Calculated properties

compound; space group; case; theory; remark; result
a-SiO2 with 4.1 surface OH sites per nm²; -; band of the rock of CH3 bonded to O (4 modes per cell) at the reacting site after the step O-H* + SiPh(OMe)3 → O-SiPh(OMe)2* + MeOH, slab model with a cell area of 1.5 nm²; PBEsol; "such values missed their lab check in r2SCAN+rVV10; one small patch, and a learned potential made the glass; the product may have lower forms"; harmonic wavenumber (intensity-weighted mean) 1157 cm-1
H-covered Si(111) with one adatom bound to each topmost Si; -; etch step (*Si)SiF3 + HCl(g) → *SiH + SiClF3(g) (HCl breaking the last Si-Si back bond), lateral cell size: 1.15 nm²; HSE06-D3(BJ)//r2SCAN+rVV10 with a ωB97M-V cluster correction; r2SCAN+rVV10 missed its lab check on barriers; "activation barrier (from the adsorbed state) 1.93 eV; transition-state energy (relative to the separated reactants) 1.74 eV; reverse barrier (from the adsorbed products) 2.60 eV; overall barrier (largest rise from any state to a later one, desorption included) 1.93 eV"
clean (110) surface of tungsten; -; "HfI4 adsorbed on a full inhibitor layer of butanethiol (bound by BuSH → C4H9* + S* + ½ H2; 2.7 per nm²), less one molecule per cell,, lateral cell area 1.48 nm², under 10 Pa of gas"; transition-state theory on r2SCAN+rVV10; "not checked against measurements; with estimated vibrations"; log10 of the equilibrium fractional coverage by the intact molecule, ignoring reactions (250 °C) 0.0
non-crystalline InGaZnO4; -; "O atom (neighbours Ga at 2.04 Å (which has 5 O), In at 2.12 Å (6 O), In at 2.13 Å (5 O), In at 2.49 Å (5 O); 2.61 Å from the defect) at an O vacancy (charge +1; the missing O was bonded to 3 In and 1 Zn; nearest metals In at 2.1 Å, In at 2.3 Å, In at 2.4 Å, Zn at 2.4 Å and Zn at 3.0 Å)"; r2SCAN; "a learned potential made the glass; it may ionize in a larger cell; this form is never the stable one in HSE06"; "net s spin on the atom (in its PAW sphere) 0.010 electrons; net p spin on the atom (in its PAW sphere) 0.032 electrons"
non-crystalline Ga2O3; -; "O atom (bonded to 3 Ga; 3.50 Å from the defect) at interstitial H (charge -1; as a hydroxyl; nearest metals Ga at 2.0 Å, Ga at 2.5 Å, Ga at 2.5 Å, Ga at 3.1 Å and Ga at 3.7 Å)"; HSE06 on r2SCAN geometries; "such values missed their lab check; a learned potential made the glass; metals trap two of the electrons, and in HSE06 such forms are almost never as stable as charge +1"; quadrupole coupling C_Q of ¹⁷O 5.37 MHz
tetragonal (P42/nmc) ZrO2 with Ce on 12.5% of the cation sites, with the dopants filling adjacent cation planes in turn, normal to the polar phase's c axis; -; stress-free, Zr28Ce4O64 cell; LDA; the same calculation in r2SCAN+rVV10 missed its lab check; energy relative to the polar Pca21 phase -19.5 meV per formula unit
AsH2(tBu) adsorbed on hydroxylated α-Al2O3(0001), with 15.3 bridging OH per nm²; -; not dissociated, surface concentration 0.73E14 cm-2; r2SCAN+rVV10; -; "deformation energy of the surface 0.02 eV; deformation energy of the adsorbate 0.01 eV; interaction energy of the deformed adsorbate and surface -0.54 eV; nonlocal dispersion term of the adsorption energy -0.30 eV"
hexagonal cobalt (Co); P63/mmc; randomly placed interstitial H atoms, c = 12.0/100 per lattice site, FM starting guess; LDA on PBEsol geometries; -; density of states at the Fermi level 0.77 states/(eV atom)
the aqueous equilibrium [Cr(H2O)6]³⁺ + C3H2O4²⁻ ⇌ [Cr(C3H2O4)(H2O)4]⁺ + 2 H2O; -; ligand, in any protonation state: malonate; ωB97M-V/C-PCM//B3LYP-D4 with no outer waters; the same calculation in ωB97M-V/SMD missed its lab check; log10 of the binding constant at 25 °C 41.5
transition state (WCl5 + SiH3NHSiH3 → W(N(SiH3)2)Cl4 + HCl, gas phase); -; "doublet path; second reactant: a molecular model of an imide bridge; surface modeled: silicon nitride"; ωB97X-V; -; "magnitude of the imaginary frequency 826 cm-1; total Hirshfeld charge on the first reactant's atoms 0.00 e; net spin population on the first reactant's atoms 0.99"
atomic I adsorbed on Ni/Si-terminated NiSi(010) (axes b < a < c); -; -; detailed balance with unit sticking on rev-vdW-DF2; this method missed its lab check on binding energies; "log10 of the desorption rate constant in s⁻¹ (200 °C) -14.5; log10 of the desorption rate constant in s⁻¹ (300 °C) -9.6; log10 of the desorption rate constant in s⁻¹ (400 °C) -6.1"
step in which adsorbed NH3 and adsorbed F react to give adsorbed NH2 and adsorbed HF on Mo(321); -; -; harmonic transition-state theory on rev-vdW-DF2; this method missed its lab check on barriers; "log10 of the forward rate constant in s⁻¹ (200 °C, per site at unit coverages) 1.0; log10 of the forward rate constant in s⁻¹ (300 °C, per site at unit coverages) 2.9; log10 of the forward rate constant in s⁻¹ (400 °C, per site at unit coverages) 4.3; log10 of the backward rate constant in s⁻¹ (300 °C, per site at unit coverages) 9.6"
the gas-phase ion-pair formation e⁻ + Ti(CH2SiMe3)Cl3 → TiCl3⁻ + CH2SiMe3⁺ (rearranged) + e⁻; -; -; PBE0-D3(BJ)//ωB97X-D3(BJ); not checked against measurements; thermochemical threshold energy at 0 K 6.70 eV
diamond-cubic Ge; Fd-3m; As on Ge's site, in its lowest form at each charge; r2SCAN; -; isotropic principal value of the elastic dipole (positive if it expands the crystal) (charge +1, Fermi level at the valence band top) 1.3 eV
a-HfO2 slab with 6.7 surface OH per nm²; -; "tetrakis(dimethylamido)hafnium adsorbed on a full inhibitor layer of pyrrole (bound by pyrrole + OH* → C4H4N* + H2O; 3.3 per nm²), less one molecule per cell,, 1.19 nm² periodic slab model"; transition-state theory on r2SCAN+rVV10; "not checked against measurements; one patch of a glass that a learned potential made; with estimated vibrations"; "Arrhenius activation energy of molecular desorption (250 °C) 1.08 eV; log10 of the prefactor of molecular desorption in s⁻¹ (250 °C) 19.1; log10 of the rate constant of molecular desorption in s⁻¹ (150 °C) 6.1; log10 of the rate constant of molecular desorption in s⁻¹ (250 °C) 8.6; log10 of the rate constant of molecular desorption in s⁻¹ (350 °C) 10.3"
C_O in free-standing monolayer SnO; -; -; r2SCAN+rVV10; a further charge may be stable; most stable charge with Fermi level in mid gap -1 e